DFT results

Compound	Case	Method	Remark	Trap level Et(+2/+1) referenced to EV of orthorhombic Hf₀.₅Zr₀.₅O₂ [eV]
vacant O site near the interface of orthorhombic-phase Hf₀.₅Zr₀.₅O₂(100) on amorphous SiO₂	within non-crystalline SiO₂, 1.9 Å from interface no. 1	HISS	one site in one model; a metastable level in HSE06; the defect moves or rebonds away from this site; a nearby site is lower; a lower state of another sort isn't counted; the same calculation in HSE06 missed its lab check	4.20